| Formula | Space group | System | Functional | Remark | Result |
|---|---|---|---|---|---|
| L12 NbZn3 | - | r2SCAN lattice parameters and atomic positions | LAK + Boltzmann transport with a constant mean free path | the same calculation in r2SCAN missed its lab check; the mean Hall coefficient's sign depends on the scattering that is assumed | normal Hall coefficient at 295 K (low field, negative for n-type conduction) 0.805 ×10⁻¹⁰ m³/C |
| Ru(0001)-(2×2)-O (0.25 ML, hcp sites) | - | bis(cyclopentadienyl)ruthenium adsorbed, simulation cell cross-section 1.01 nm² | RPBE//r²SCAN+rVV10 | not checked against measurements | adsorption energy for molecular (undissociated) adsorption, negative if favorable 0.43 eV |
| cubic indium oxide | - | arsenic dopant on an oxygen site, off-centre As configuration, q = +1, n_def = 1 × 10^20 cm^-3, phonon–electron scattering omitted | r²SCAN + T-matrix and Boltzmann transport | this method missed its lab check on dopants that give free carriers; the defect's scattering is probably a little low | reduction in lattice thermal conductivity at 300 K 28 %; 300 K thermal resistivity rise due to defects 29 m K/kW |
| the reaction CH3C(N)NC(CH2)CH2* → CH2C(CH2)N* + CH3CN* on Cu(111) | - | - | harmonic transition-state theory on rev-vdW-DF2 | this method missed its lab check on barriers | log₁₀ of the forward rate constant kf (s⁻¹) at 200 °C 0.4; log₁₀ of the forward rate constant kf (s⁻¹) at 300 °C 2.7; log₁₀ of the forward rate constant kf (s⁻¹) at 400 °C 4.4; log10 of the site-normalized backward rate constant in s⁻¹ at unit coverages, 300 °C 9.3 |
| amorphous InGaZnO4 quenched at 3 K/ps | - | Zn atom (bonded to 4 O at 1.93 to 2.11 Å), undefected host, quenched structure no. 1 | DFT (r2SCAN) | such values missed their lab check; a learned potential made the glass | ⁶⁷Zn quadrupole coupling constant (C_Q) 31.1 MHz; electric-field-gradient (EFG) asymmetry η 0.42 |
| tetragonal CaCu2Si2 | I4/mmm | single-crystalline, (001) top surface, in-plane current with I ⟂ [100], specularity parameter p = 0 at all surfaces | r²SCAN + a Boltzmann size-effect model | not checked against measurements; its bulk resistivity comes from a calculation that missed its lab check | thin-film resistivity at 295 K and 5 nm thickness 19.4 μΩ-cm; thin-film resistivity at 295 K and 10 nm thickness 15.1 μΩ-cm; thin-film resistivity at 295 K and 20 nm thickness 12.4 μΩ-cm |
| pristine (110) facet of Mo | - | ordered monolayer of the carboxylic acid C7H6O2 (R-COOH → RCOO* + ½ H2, R = phenyl), Γ = 3.58 molecules nm⁻², 1/cell | BEEF-vdW on rev-vdW-DF2 geometries | not checked against measurements | substrate workfunction (WF) before SAM deposition 4.79 eV |
| hexagonal YZn5 | P6/mmm | r2SCAN lattice parameters and atomic positions | LAK | - | ρ₀λ product along a (constant mean free path approximation) 14.6 ×10⁻¹⁶ Ω m²; ρλ along the c axis at constant λ 13.4 ×10⁻¹⁶ Ω m²; resistivity-mean free path product ρλ in the constant-λ approximation (from the orientationally averaged conductivity) 14.1 ×10⁻¹⁶ Ω m² |
| adsorbate-free Si(100) with buckled Si-Si dimers in a p(2×2) arrangement | - | surface Si atom (bonded to 3 Si, and to C of the adsorbate; 0.2 Å below the adsorbate-free surface's top heavy atom) beside reacted AlMeCl2 (split into AlCl2 (on Si) and CH3 (on Si)), adsorbate coverage of 0.85 per nm² | r²SCAN ΔSCF on r²SCAN+rVV10 geometries | its lab check passed, but had no case like this; other products may be lower | Si 2p3/2 BE (vs. E_vac of the adsorbate-free surface, one-point calibration to experiment) 104.47 eV; Si 2p3/2 CLS relative to the substrate component 0.23 eV; Si 2p3/2 XPS shift due to initial-state effects, measured from the substrate's own peak 0.00 eV; relaxation contribution to the Si 2p3/2 chemical shift with respect to the substrate peak 0.23 eV |
| wurtzite zinc oxide | P6_3mc | lithium-copper pair (Li_Zn–Cu_Zn), lowest-energy configuration for each charge state | DFT (r2SCAN) | not checked against measurements | minimum principal component of the elastic dipole tensor for q = 0 (positive = expansive) -5.0 eV; middle principal value of the elastic dipole tensor Pij at q = 0 (positive = expands the crystal) -4.8 eV; elastic dipole tensor, max. principal value (q = 0, > 0 for expansion) -2.5 eV |
| hydroxylated monoclinic ZrO2(-111), with 4.5 bridging OH per nm² | - | HfCl4 adsorbed on a full inhibitor layer of acetylacetone (enol) (bound by Hacac + OH* → C5H7O2* + H2O; 3.0 per nm²), less one molecule per cell,, 1.33 nm² cell | transition-state theory on HSE06-D3(BJ)//r²SCAN+rVV10 | not checked against measurements; the reference layer relaxed to a lower form; with estimated vibrations | Arrhenius E_des for intact molecular desorption at 250 °C 2.20 eV; log10[k_des,mol (s⁻¹)] at 150 °C -9.0; log10[k_des,mol (s⁻¹)] at 250 °C -4.0; log10[k_des,mol (s⁻¹)] at 350 °C -0.6 |
| dried a-SiO2 slab with a free OH coverage of 1.4 nm⁻² and strained Si exposed at the surface | - | F atom (bonded to Xe, and to Si of the surface) of intact adsorbed XeF2, adsorbate coverage of 0.69 per nm² | r²SCAN ΔSCF on r²SCAN+rVV10 geometries | its lab check passed, but had no case like this; one small patch, and a learned potential made the glass; the surface is metastable, as it has a lower form; at best metastable, as a reacted form is lower; less sure, as electrons probably drifted into a level that the hole pulls down | F 1s BE (vs. E_vac of the adsorbate-free surface, one-point calibration to experiment) 692.83 eV |
| β-Si3N4(0001) with surface group densities of 6.0 nm⁻² for NH2 and 6.0 nm⁻² for NH | - | etch step (*N)2(*NH)SiBr + HF(g) → (*N)2SiBrF···*NH2 (HF adding across the Si-N back bond (to *NH)), supercell cross-section 1.50 nm² | HSE06-D3(BJ)//r²SCAN+rVV10 with a CCSD(T) cluster correction | r2SCAN+rVV10 missed its lab check on barriers; a higher saddle may lie on the way; other bonds change too; the product isn't quite the equation's | reverse barrier 1.81 eV |
| *WCl3 → *WCl2 + *Cl over W(110) | - | - | harmonic transition-state theory on optB88-vdW//rev-vdW-DF2 | the same calculation in rev-vdW-DF2 missed its lab check on barriers; the barrier may be far too high, as the path may not begin at the reactant's lowest pose; further bonds break past the saddle | log₁₀ of the forward rate constant kf (s⁻¹) at 200 °C 6.3; log₁₀ of the forward rate constant kf (s⁻¹) at 300 °C 7.5; log₁₀ of the forward rate constant kf (s⁻¹) at 400 °C 8.3; log10 of the site-normalized backward rate constant in s⁻¹ at unit coverages, 300 °C 0.3 |
| Ge(111) with a monolayer of Cl (one on each outermost Ge atom) | - | etch step (*Ge)3GeCl + HF(g) → (*Ge)3GeF + HCl(g) (HF replacing Cl), supercell cross-section 1.25 nm² | r²SCAN+rVV10 | its k-points omit Γ, so the gap may be too wide | vacuum-aligned lowest unoccupied level of the product slab, free of gaseous products -4.99 eV |
| NH3 adsorbed on Ir(111) precovered with 1.2 (MeCp) per nm² | - | 1.61 nm² cell | rev-vdW-DF2 | this method missed its lab check on clean surfaces | adsorbate binding energy (negative = attractive) -1.08 eV |
| isolated neutral Sr–Ag diatomic system | - | collision treated classically, repulsive wall only, lowest state found, as a function of relative translational energy | scalar-relativistic Hartree-Fock | not checked against measurements | MTCS at 100 eV 4.89 Å²; MTCS at 300 eV 3.10 Å²; MTCS at 1000 eV 1.77 Å²; MTCS at 3000 eV 0.928 Å² |
| OH⁻ attack on Si(SiH3)3–Cl (molecular model of silicon after a halogen etch) in water with rupture of the Si–Cl bond | - | 1 M etchant, +3 explicit H2O, direct reaction, no adduct formed | PBE0-D3(BJ)/SMD//B3LYP-D4 | this method missed its lab check | Gibbs free energy of the reactant complex relative to the separated reactants at 25 °C 46.5 kJ/mol; G(product complex) − G(separated reactants) at 25 °C -66.3 kJ/mol |
| gas-phase dissociative ionization e⁻ + ZrCpF2 → ZrCpF + F⁺ + 2 e⁻ | - | - | ωB97M-V//ωB97X-D3(BJ) | not checked against measurements | thermodynamic threshold energy at 0 K 24.18 eV |
| Cr on Mo's site beside an adatom of H in free-standing monolayer 2H-MoS2 | - | - | r²SCAN+rVV10 + SOC | such values missed their lab check | ε(0/+) − Ev 0.27 eV; Ec − ε(0/+) 1.46 eV; ε(+1/0) vs. vacuum -5.85 eV; ε(-/0) − Ev 1.60 eV; Ec − ε(-/0) 0.13 eV; ε(0/-1) vs. vacuum -4.52 eV |
| amorphous In-Ga-Zn oxide (In:Ga:Zn = 1:1:2) | - | Zn atom (bonded to 5 O; to 4 O without the defect; 3.89 Å from the defect) at an O vacancy holding one H (charge +1; as H on metal; the missing O was bonded to 1 In, 1 Ga and 2 Zn; nearest metals Zn at 1.9 Å, Ga at 1.9 Å, In at 2.2 Å, Zn at 2.4 Å and In at 3.4 Å) | DFT (r2SCAN) | not checked against measurements; a learned potential made the glass; without the cell's charged background, about 0.2 eV higher per unit of positive charge; with the core hole its sign may differ | Zn 1s BE shift (initial state only) vs. mean Zn BE of the defect-free film 0.09 eV; defect-induced initial-state shift in the Zn 1s binding energy of the same atom -0.09 eV |
| gas-phase addition pathway from MoO2Cl2 + HI to MoO(OH)Cl2I | - | - | transition-state theory with Eckart tunneling on PBE0-D3(BJ)//ωB97X-D3(BJ) | not checked against measurements; may be far slower at low pressure | log10 of the bimolecular rate constant in cm³/(molecule·s) at 100 °C (high-pressure limit) -20.6; log10 of the bimolecular rate constant in cm³/(molecule·s) at 200 °C (high-pressure limit) -19.2; log10 of the bimolecular rate constant in cm³/(molecule·s) at 300 °C (high-pressure limit) -18.2; log10 of the bimolecular rate constant in cm³/(molecule·s) at 400 °C (high-pressure limit) -17.4 |
| gas-phase reaction Ta(NtBu)H(NMe2)2 → Ta(NtBu)(NMe2) + HNMe2 | - | - | PBE0-D3(BJ) | not checked against measurements | ΔrH(298 K) 337.4 kJ/mol; ΔrS(298 K, 1 bar) 169 J/(mol K) |
| wurtzite-structure Al0.67Sc0.33N with 16.7% of its cation sites occupied by B | - | (0001) film, -2% biaxial strain, one Al24Sc16B8N48 SQS, single-domain | DFT (PBEsol) | not checked against measurements | piezoelectric stress constant e33 1.92 C/m2; piezoelectric stress constant e31 -0.81 C/m2; piezoelectric stress constant e15 -0.34 C/m2; effective piezoelectric stress coefficient e31,f of a clamped film -1.92 C/m2 |